Crystal & Method & Remark & Base-10 logarithm of the forward reaction rate constant in s⁻¹ at 200 °C & Base-10 logarithm of the forward reaction rate constant in s⁻¹ at 300 °C & Base-10 logarithm of the forward reaction rate constant in s⁻¹ at 400 °C \\
\hline
cyclo[CH2CH2CH2CH2CH2]* → cyclo[CH2CH2CH2CH2CH]* + H* on Ru(0001) & harmonic transition-state theory on RPBE//rev-vdW-DF2 & the reactant is unbound in this method, so this means little & 5.0 & 6.3 & 7.3 \\